Simulation summary

Within HSE06, tetragonal MoN6Ti5 in P4/mmm, No. 123 (keeping the ZrTi5N6 lattice) is found to have a calculated band gap of 0.0 eV. Mg2GeO4 in Imma was studied in SCAN0, where its calculated band gap equals 5.9 eV. Measurements on Mg2GeO4 (spinel, Fd-3m) find an optical gap of 5.1 eV (film, spectroscopic ellipsometry). Within HSE06, Pd in Fm-3m (+0.8% uniaxial strain along [111]) is found to have a calculated band gap of 0.0 eV. Experiment gives unstrained Pd (Fm-3m) a band gap of 0 eV (a metal, no gap). monoclinic Cs4Cu4SeTe3 in Cm, No. 8 ([100] axis strained uniaxially by -3%) was studied in evGW@r²SCAN, where its calculated band gap equals 2.4 eV. Within MS2, monoclinic Ag4BaCa3Sn4 in C2, No. 5 is found to have a calculated band gap of 0.0 eV. Ba2SrZn in P4mm was studied in HSE06, where its calculated band gap equals 0.0 eV. orthorhombic BrCl3PdTl2 in Amm2, No. 38 ([001] axis strained uniaxially by -1.6%) was studied in TASK, where its calculated band gap equals 1.5 eV. Within PBEsol, orthorhombic CuHfSe3Tl in Cmcm, No. 63 is found to have a calculated band gap of 0.3 eV.